Simulation summary

SnCaNaON in R3m, no. 160 was studied in HSE06, where its calculated smallest direct band-gap energy E$_{g}$,dir equals 2.84 eV.